Simulation summary

An yttrium dopant on a lead site in tetragonal PbTiO3 was studied in DD-RSH-CAM, where its shortest Y–O bond length, q = +1 equals 2.31 Å, its Y displacement from the ideal lattice site, charge state +1 equals 0.14 Å, its shortest Y–O bond length, q = 0 equals 2.30 Å and its Y displacement from the ideal lattice site, charge state 0 equals 0.17 Å.